First-principles data

Formula & Symmetry & Method & ΔH_f [eV per atom] \\
\hline
Cl₄CsMn & P4/mmm & r2SCAN+U+rVV10 & -1.6 \\